Simulation summary

the gas-phase protolysis Ti(N(CH3)2)3Cp + HI → Ti(N(CH3)2)2CpI + HN(CH3)2 was studied in ωB97M-V//ωB97X-D3(BJ) (remark: this method missed its lab check on transition metals' reaction enthalpies), where its enthalpy of reaction at 298 K equals -102.0 kJ/mol, its ΔG_rxn (100 °C, 1 bar) equals -108.5 kJ/mol, its ΔG_rxn (200 °C, 1 bar) equals -110.3 kJ/mol, its ΔG_rxn (300 °C, 1 bar) equals -111.9 kJ/mol and its ΔG_rxn (400 °C, 1 bar) equals -113.5 kJ/mol.
the reaction Ti(N(CH3)2)3Cp(g) + 2 SiH2Cl2(g) → TiSi2(s) + CpH(g) + 3 CH3NCH2(g) + H2(g) + 4 HCl(g) was studied in ωB97M(2) with measured sublimation enthalpies and rev-vdW-DF2's formation energy of the solid (remark: the same calculation in ωB97M-V missed its lab check), where its change in enthalpy on reaction, ΔH, at 298 K equals 6.48 eV.
Within rev-vdW-DF2, F* + H₂* → H* + HF* on Pt(111) (remark: not checked against measurements) is found to have a ΔE_rxn (species adsorbed separately) of -1.35 eV.
Within rev-vdW-DF2, the reaction Si2H6* → SiH3SiH2* + H* on Si-terminated CoSi2(111) precovered with 2.7 Me-amd per nm² (1.49 nm² cell, Me-amd: N,N'-dimethylacetamidinate) (remark: this method missed its lab check on clean surfaces' barriers; the layer has a lower arrangement that the search missed) is found to have a forward activation barrier from the adsorbed reactant of 0.83 eV and an E_a,app (from the gas-phase reactant) of 0.20 eV.
An ordered monolayer of the phosphonic acid C7H9O3P (R-PO(OH)2 → RPO3H* + H*, R = benzyl, H* on a surface anion) on bare GaN(10-10) (4.06 molecules per nm², 2 per cell) was studied in BEEF-vdW on rev-vdW-DF2 geometries (remark: not checked against measurements; protons moved, so the layer isn't quite the equation's product), where its grafting energy per molecule from the vapour onto the ungrafted surface (favourable when negative) equals -4.16 eV.
A loss peak (mostly the antisymmetric C-H stretch of CH3 bonded to Si) in the infrared difference spectrum (after less before, reacting groups only, field normal to the surface, 20 cm-1 line width) of the step O-SiMe3* + WF6 → O-WF5* + SiMe3F (earlier: SiMe3(NMe2) binds at O-H and loses NMe2 as HNMe2) on α-cristobalite SiO₂(101) surface with 4.9 single silanol groups per nm² (1.6 nm² cell) was studied in r2SCAN+rVV10 (remark: such values missed their lab check in r2SCAN+rVV10; the product may have lower forms), where its harmonic frequency equals 3097 cm⁻¹.
The removal of one surface atom as GeO(g) on initially bare Si₀.₅Ge₀.₅(100)-p(2×2) with buckled dimers after adsorption of 19.6 O per nm² (1.23 nm² cell) was studied in RPBE//r2SCAN+rVV10 (remark: not checked against measurements; a rebuilt layer, which a real surface needn't reach; an upper bound; one random arrangement of the alloy), where its removal energy at the easiest site found, with any ligands taken from the surface equals 2.58 eV.
Within HSE06 at r2SCAN's lattice, La on Hf's site next to N on O's site in HfZrO4 (space group Pc) (polar orthorhombic phase, Hf and Zr in alternate (001) planes, charge 0, at a 4-fold site of O, C1 symmetry) is found to have a length of the defect's N-O bond of 1.494 Å.
Within G0W0@ωB97X-D3(BJ)//ωB97X-D3(BJ), gaseous SiCl3(StBu) (name: (tert-butanethiolato)trichlorosilane) is found to have a BE of occupied level 7 (levels counted from the highest, degeneracies grouped) of 12.8 eV, a BE of occupied level 8 (levels counted from the highest, degeneracies grouped) of 12.8 eV, a BE of occupied level 9 (levels counted from the highest, degeneracies grouped) of 13.6 eV, a BE of occupied level 10 (levels counted from the highest, degeneracies grouped) of 13.6 eV, a BE of occupied level 11 (levels counted from the highest, degeneracies grouped) of 14.3 eV and a BE of occupied level 12 (levels counted from the highest, degeneracies grouped) of 14.7 eV.
Within r2SCAN+rVV10, a bilayer of MoSSe (S-Mo-Se from the bottom) on MoSSe (Se-Mo-S from the bottom) with its upper layer shifted 1/6 of the cell's long diagonal from AbA AbA stacking (under a vertical pressure of 4 GPa, sites lettered from the bottom, anions in capitals, AbA BcB is at 1/3) (remark: not checked against measurements) is found to have a relative stacking enthalpy (AbA BcB set to zero) of 123.92 meV per unit cell, a vertical separation between the closest atomic planes of neighboring layers of 3.056 Å and a ΔV (top vacuum − bottom vacuum) of -23.9 mV.
An H on metal at an O vacancy holding two H (charge 0) in amorphous GaZnO_x (Ga/Zn = 2/1) was studied in LAK on r2SCAN geometries (remark: such values missed their lab check, which had only other elements; a learned potential made the glass), where its avg. absolute ²H QCC (C_Q, 16 sites) equals 0.082 MHz, its lowest absolute value of C_Q(²H) across 16 sites equals 0.055 MHz, its largest absolute ²H quadrupole coupling constant C_Q among 16 sites equals 0.100 MHz, its ²H NQCC (C_Q) magnitude scatter (1σ, N = 16 sites) equals 0.012 MHz, its average of abs(C_Q) for hydrogen-2 over the 5 sites where it is bound to 1 Ga equals 0.080 MHz and its average of abs(C_Q) for hydrogen-2 over the 3 sites where it is bound to 2 Ga equals 0.097 MHz.
Within DD-PBE0 on HSE06 geometries, a technetium-for-titanium substitution in rutile (titania) (charge -1, spin 1, about D2h symmetry, nucleus: Ti with 6 O at 1.93 to 1.99 Å, 3.58 Å from the atom with the most spin, mean of 4 alike) (remark: hardly checked against measurements for such a metal; much of the isotropic part may be the PAW potential's error; the orbital term is left out, and may be large) is found to have a ⁴⁷Ti Fermi contact term a_iso of -0.36 MHz.